According to HSE12s, a nickel-for-ruthenium substitution in Ta₂RuCo₅ (space group Cmmm) (1 in every 4 substituted) has a density of states within about 0.4 eV of the Fermi energy of 0.271 states/eV per atom. According to DFT-HSE06, ordered NaBr₀.₂I₀.₈ (space group I4/mmm) has a cell volume per atom of 32.8 Å^3/atom. According to PET-MAD-S 1.6 (machine-learned potential), CsMo3S3 (space group P63/m) has a cell volume per atom of 24.4 Å^3/atom. At the PET-MAD-S 1.6 (machine-learned potential) level, RhCu₃Al₆ (space group P3m1) shows a cell volume per atom of 14.8 Å^3/atom.